According to r2SCAN+rVV10, LaPt$_2$(111) [Fd$\bar{3}$m] on top of KLaTe$_2$(0001) [R$\bar{3}$m] has a shortest distance across of 2.65 Å and an interface dipole of 2.79 eV. According to DFT-HSE06, tungsten substitution for titanium at the TiSi(001)/Si(111) interface (incorporated dose: 1.95x10^14 at/cm2) (remark: the contact is strongly strained; an idealized interface; the same calculation in r2SCAN failed its lab check) has a segregation energy (from the interior of TiSi) of -0.26 eV. At the r2SCAN+rVV10 with HSE06 band edges level, the AlInP$_2$(001) [P$\bar{4}$m2] [zincblende (100)]/AlAs(100) [F$\bar{4}$3m] heterointerface, coincidence cell 2 (remark: not checked against measurements) shows a valence offset (film less substrate) of -0.12 eV and a conduction offset (film less substrate) of 0.08 eV. According to r2SCAN+rVV10, LaSn$_3$(111) [Pm$\bar{3}$m] on top of PtSi(011) [Pnma] has a work of separation of 1.79 J/m², a shortest distance across of 2.60 Å and a contact potential of -1.30 eV.